Calculated properties

r²SCAN run on Co (P63/mmc), in hydrostatic tension (remark: not checked against measurements; this functional wrongly puts hcp cobalt above fcc, which may make its peak early; in PBEsol an instability sets in before the peak) finished: ideal hydrostatic tensile strength (first maximum of the true stress) = 30.8 GPa, mean linear engineering strain corresponding to the ideal strength = 10 %
RPBE run on cubic gallium antimonide (F-43m, No. 216), equitriaxial tensile stress state (remark: not checked against measurements) finished: ideal hydrostatic tensile strength (first maximum of the true stress) = 5.94 GPa, mean linear engineering strain corresponding to the ideal strength = 14 %